Simulation summary

[PBEsol] perovskite-phase BaTiO3 with 1 yttrium and 1 tantalum co-substituted for titanium in every 8 formula units, lowest-energy configuration found, zero stress, space group Cm, pseudocubic axes with a ≤ b ≤ c (remark: not checked against measurements; includes local shifts around the defects): average polar shift of Ti in the a direction = 0.090 Å, average Ti polar off-centering along b = 0.090 Å, average polar displacement of Ti along c = 0.194 Å
[r²SCAN+rVV10] anatase-phase TiO2 doped with 3 Ti-site and 1 interstitial Sc per 16-formula-unit cell, minimum-energy configuration among those examined, symmetry P1, at zero applied stress, ideal anatase axes ordered a ≤ b (remark: not checked against measurements; includes local shifts around the defects): average polar shift of Ti in the a direction = 0.008 Å, average Ti polar off-centering along b = 0.013 Å, average polar displacement of Ti along c = 0.005 Å